Formula  Symmetry  System  Method  Remark  Total spin moment per cell [Bohr magnetons]  Largest atomic spin magnetic moment [Bohr magnetons]
monoclinic HfO<sub>2</sub>  P2<sub>1</sub>/c  Y incorporated on the Hf sublattice (YHf), x_Y = 25%  DFT-LDA  doubtful: the moment doesn't fit the electron count, so bands are partly filled on this k-mesh  0.726  0.113
palmierite-type Sr<sub>3</sub>V<sub>2</sub>O<sub>8</sub>  -  Lu incorporated on the Sr sublattice (Lu<sub>Sr</sub>) (10-fold site), 1/6 substitution  r2SCAN meta-GGA  -  1  0.730
Hf<sub>2</sub>CN<sub>4</sub>  P-3m1  Bi incorporated on the Hf sublattice (BiHf), 1/8 substitution  AM05  doubtful: the moment doesn't fit the electron count, so bands are partly filled on this k-mesh  0.840  0.103
InGa<sub>3</sub>Al<sub>4</sub>As<sub>8</sub>  Pm  neutral missing As atom (VAs) (site 7 of 8), simulation box of 64 atoms  r²SCAN+D4  -  1  0.092